formula  case  functional  remark  result
clean Ru(0001)  O atom (bonded to C and Hf, and to Ru of the surface; one of 3 alike) of intact adsorbed Hf(OEt)4, adsorbed at an areal density of 0.63/nm²  r2SCAN+rVV10  -  interatomic distance between bonded O and C atoms 1.42 Å; interatomic distance between bonded O and Hf atoms 2.10 Å; bond length between adsorbate O and surface Ru 2.13 Å; perpendicular height above the outermost heavy atom of the adsorbate-free substrate 2.2 Å
bare cubic TaN(100), distorted  O atom (bonded to C, and to Ta of the surface; one of 4 alike) of intact adsorbed dicobalt hexacarbonyl tert-butylacetylene, coverage 0.65 per nm²  r2SCAN+rVV10  the thin slab distorts; the surface is metastable, as it has a lower form; a lower magnetic state wasn't used; partly dissociated, with a bond stretched by over 18%  interatomic distance between bonded O and C atoms 1.25 Å; bond length between adsorbate O and surface Ta 2.13 Å; perpendicular height above the outermost heavy atom of the adsorbate-free substrate 1.5 Å
bare Al(111)  O atom (in C4H10AlO; bonded to C and Al, and to Al of the surface) of the adsorbed product of the step AlMe2(OiPr) → AlMe(OiPr)* + Me*, coverage 0.91 per nm²  r2SCAN+rVV10  the product may have lower forms  interatomic distance between bonded O and C atoms 1.46 Å; interatomic distance between bonded O and Al atoms 1.83 Å; bond length between adsorbate O and surface Al 1.89 Å; perpendicular height above the outermost heavy atom of the adsorbate-free substrate 2.1 Å
bare NiSi(010), in the setting Pnma, whose b is the shortest axis  O atom (bonded to C and Ti) of intact adsorbed Ti(OMe)4, coverage 0.89 per nm²  r2SCAN+rVV10  the thin slab distorts; the surface is metastable, as it has a lower form; partly dissociated, with a bond stretched by over 18%  interatomic distance between bonded O and C atoms 1.41 Å; interatomic distance between bonded O and Ti atoms 1.77 Å; perpendicular height above the outermost heavy atom of the adsorbate-free substrate 3.1 Å
bare monoclinic ZrO2(001)  O atom (in C5H7O2; bonded to C, and to Zr of the surface; accepting an H bond from O) of reacted acetylacetone (enol) (split into C5H7O2 (on Zr) and H (on O)), coverage 0.93 per nm²  r2SCAN+rVV10  the surface is metastable, as it has a lower form; other products may be lower  interatomic distance between bonded O and C atoms 1.29 Å; bond length between adsorbate O and surface Zr 2.17 Å; hydrogen-bond distance to the H of the donor O–H group 1.79 Å; perpendicular height above the outermost heavy atom of the adsorbate-free substrate 0.9 Å
clean diamond(100) in the symmetric-dimer (2×1) structure  O atom (in C2H3O2; bonded to C, and to C of the surface; one of 2 alike) of reacted acetic acid (split into C2H3O2 (on C) and H (on C)), adsorbed at an areal density of 0.99/nm²  r2SCAN+rVV10  other products may be lower  interatomic distance between bonded O and C atoms 1.48 Å; bond length between adsorbate O and surface C 1.45 Å; perpendicular height above the outermost heavy atom of the adsorbate-free substrate 1.5 Å
amorphous Al2O3 with 7.2 OH per nm²  O atom (in a molecule with no bond to the surface; bonded to C; one of 3 alike) of intact adsorbed tricarbonyl(2,3-dimethylbutadiene)ruthenium, coverage 0.90 per nm²  r2SCAN+rVV10  one small patch, and a learned potential made the glass; the surface is metastable, as it has a lower form  interatomic distance between bonded O and C atoms 1.14 Å; perpendicular height above the outermost heavy atom of the adsorbate-free substrate 4.2 Å
hydroxylated (-111) surface of monoclinic HfO2 (2.3 terminal OH/nm², 2.3 bridging OH/nm², 2.3 H2O/nm²)  O atom (in C9H21O3Ti; bonded to C and Ti; one of 2 alike) of the adsorbed product of the step O-H* + Ti(OiPr)4 → O-Ti(OiPr)3* + iPrOH, adsorbed at an areal density of 0.76/nm²  r2SCAN+rVV10  the product may have lower forms  interatomic distance between bonded O and C atoms 1.42 Å; interatomic distance between bonded O and Ti atoms 1.80 Å; perpendicular height above the outermost heavy atom of the adsorbate-free substrate 1.5 Å